orthorhombic Sr2YGaTe5 (No. 36); r2SCAN+rVV10; average electron effective mass: 0.26 m₀
Cs2HfCl5F (I4mm); r2SCAN+rVV10; average electron effective mass: 2.00 m₀